Calculated properties

At the HSE06 hybrid DFT level, YMn2SnSi (Cmcm, #63) shows a volume per atom of 20.5 A^3/atom.
At the MS-PBEl level, TlSiO3 (P-31m, #162) shows a ΔHf of -1.34 eV/atom.
According to r2SCAN+SOC, LiMoOsAl (F-43m) has a density of electronic states g(E) within roughly 0.2 eV on either side of the Fermi level of 0.107 states/eV per atom.
At the LAK level, Pd2RhAl3 (P-3m1, #164) (remark: doubtful: it includes the strain energy of another functional's geometry) shows a ΔE_mix vs. Pm-3m RhAl and Pm-3m PdAl of 41.29 meV per atom.
At the r2SCAN meta-GGA level, Cs3RbO4 (C2) shows a static εr of 8.0.
At the DD-RSH-CAM level, Hf2TiS6 (P-3m1, #164) ((0001) biaxial strain, ε = +1%) shows a computed bandgap energy of 1.61 eV.
According to WC, LaHf2In3 (P4/mmm) has a density of electronic states g(E) within roughly 0.2 eV on either side of the Fermi level of 0.818 states/eV per atom.
At the vdW-DF level, P3S3O2 (I4/mmm, #139) (remark: doubtful: it includes the strain energy of another functional's geometry) shows a ΔHf of -0.22 eV/atom.
According to DFT (PBEsol), Ga4SiO8 (C2/m, #12) has a volume per atom of 10.5 A^3/atom.
According to RS-DDH, ZnGa4P4S (R3m, #160) has a computed direct band gap of 2.322 eV.
According to DFT (PBEsol), Ca3Pd2 (Immm) has a density of electronic states g(E) within roughly 0.2 eV on either side of the Fermi level of 0.459 states/eV per atom, a Voigt–Reuss–Hill shear modulus of 16.40 GPa, an E_VRH of 43.95 GPa, an intraband plasma frequency ωp (isotropic average) of 4.028 eV, an orientationally averaged ρλ figure of merit of 17.61 10⁻¹⁶ Ω m² and a ν_VRH of 0.340.
According to RPA@r2SCAN, Na2RbPS4 (I-42m, #121) has a ΔHf of -1.19 eV/atom.
According to EAM (force field), B11 TiAg (P4/nmm) (+1.6% uniaxial strain along [110]) has a ΔE vs. the undeformed cell of 0.593 meV per atom and a longitudinal stress in uniaxial tension (+) or compression (−) of 0.666 GPa.
At the WC level, YRu2P2 (I4/mmm, #139) (+3.38% shear deformation between [100] and [001]) shows a density of electronic states g(E) within roughly 0.2 eV on either side of the Fermi level of 0.382 states/eV per atom.
According to HSE06 hybrid DFT, magnesium fluorozirconate (Fm-3m, #225) has a computed direct band gap of 9.192 eV.
At the r2SCAN+rVV10 level, ZrWPtS6 (P3m1, #156) shows a density of electronic states g(E) within roughly 0.2 eV on either side of the Fermi level of 0.195 states/eV per atom.
According to HSE06 hybrid DFT, BaSiN2 (I-42d, #122) has a min. optical phonon freq. at Γ (imag. as negative) of 87.57 cm⁻¹.
According to HSE06 hybrid DFT, V2CO (R3m, #160) has a density of electronic states g(E) within roughly 0.2 eV on either side of the Fermi level of 0.434 states/eV per atom and a mean magnitude of the group velocity on the Fermi surface of 4.375 10⁵ m/s.
At the DFT-LDA level, RuCu2Ti (F-43m, #216) shows a volume per atom of 12.6 A^3/atom.
According to DFT (PBEsol), TiAg2Al (Fm-3m) has a density of electronic states g(E) within roughly 0.2 eV on either side of the Fermi level of 0.561 states/eV per atom and a mean magnitude of the group velocity on the Fermi surface of 4.029 10⁵ m/s.
At the DFT (PBEsol) level, monoclinic aluminum orthoniobate (under uniaxial strain of +3% in the [010] direction) (remark: without LO-TO splitting) shows an ω_max(Γ) of 920 cm⁻¹.
According to DFT-LDA, Zr2N (P42/mnm) has a density of electronic states g(E) within roughly 0.2 eV on either side of the Fermi level of 0.535 states/eV per atom.
At the MACE-MPA-0 (machine-learned potential) level, Sr2K2NiO2Te2 (I4/mmm, #139) (remark: not the ground state; without LO-TO splitting) shows an ω_max(Γ) of 323 cm⁻¹.
At the DFT-LDA level, TiSnTe4 (P3m1, #156) ((0001) biaxial strain, ε = -0.75%) shows a volume per atom of 27.3 A^3/atom.